DFT results

GGA-PBEsol predicts that Sn solute at the Σ7(321)[-111] STGB of fcc Au (1 solute atom per 0.95 nm²) (remark: the same calculation in r2SCAN missed its lab check) has an E_seg at the most favorable segregation site, relative to a substitutional site in bulk Au (negative if bound) of -0.52 eV.
B2GP-PLYP-D3(BJ)//ωB97X-D3(BJ) gives gaseous ZnEt(iPr) (name: ethyl(isopropyl)zinc) (remark: not checked against measurements; more diffuse functions might bind the anion more; the ion is at best metastable) an AEA of -0.42 eV and a vertical detachment energy of the anion of 0.11 eV.
ωB97M-V/C-PCM//B3LYP-D4 with no outer waters gives the complexation reaction [InCl3(H2O)3] + Cl⁻ ⇌ [InCl4(H2O)2]⁻ + H2O in aqueous solution (remark: the same calculation in ωB97M-V/SMD missed its lab check) a log10 of the stability constant at 25 °C of 7.0.
LAK on r2SCAN geometries predicts that an O atom (bonded to 2 In and 1 Ga; to 3 In and 1 Ga without the defect; 3.48 Å from the defect) at an O vacancy (charge +2; the missing O was bonded to 2 In and 1 Ga; nearest metals In at 2.5 Å, In at 2.6 Å, Ga at 2.9 Å, Ga at 3.1 Å and In at 3.5 Å) in amorphous ternary oxide containing indium and gallium in a mole ratio of 3 to 1 (remark: such values missed their lab check; a learned potential made the glass) has a C_Q(¹⁷O) of 4.19 MHz.